First-principles data

rhombohedral FeBiO3 was studied in r2SCAN+U, an upper bound, where its barrier to reversing the polarisation equals 61.8 meV per atom.